Simulation summary

Crystal  Symmetry  System  Method  G [GPa]  Young's modulus E [GPa]  observed
orthorhombic Hf2ZrZnN  #63  -  r²SCAN  98  243  -
Ga2SiTe  I-42d  -  r²SCAN  36  89  -
tetragonal ordered Hg0.5Zn0.5Te  #115  -  r2SCAN+rVV10  18  48  -
Ba3Al2P4  C2/c  -  r²SCAN  22  57  -
rhombohedral CaZnTeS  #160  -  r2SCAN+rVV10  5  15  -
trigonal LaMg2Bi2  #164  -  r2SCAN+rVV10  21  55  -
orthorhombic Ti4GaC2  #63  -  r²SCAN  121  296  -
rhombohedral Bi10Se3  #166  -  r2SCAN+D4  18  46  -
orthorhombic TiSn2O4  #55  non-spin-polarized  r2SCAN+rVV10  24  64.3  -
spinel NiCo2S4  -  -  r²SCAN  60  158  -
cubic ordered Mg0.75Cd0.25Se  #215  -  r2SCAN+rVV10  16  44  -
Sm3Hg8  R-3m  -  r2SCAN+rVV10  23  62  -
beta-Ca2SiO4  #14  -  r²SCAN  56  145  Ca2SiO4 (phase not stated): Young's modulus = 140 GPa
monoclinic W3Al2Si4  #5  -  r²SCAN  155  376  -
tetragonal NaReF6  #132  -  r²SCAN  7  19  -
monoclinic Pr3SbO3  #12  -  r2SCAN+rVV10  39  103  -
tetragonal CoZnGa2  #136  -  r²SCAN  66  165  -
rhombohedral Ti2In2N  #166  -  r²SCAN  42  112  -
orthorhombic TiW2Re  #71  -  r²SCAN  132  342  -
monoclinic Sr2AuIn3  #8  -  r2SCAN+rVV10  27  67  -
tetragonal V5Mn4Ru  #123  non-spin-polarized  r²SCAN  131  337  -
rhombohedral Sr6YSc(BO3)6  #148  -  r²SCAN  46  116  -
A-type Nd2O3  -  -  r2SCAN+rVV10  51  136  -
orthorhombic MgSn2O5  #63  -  r²SCAN  67  175  -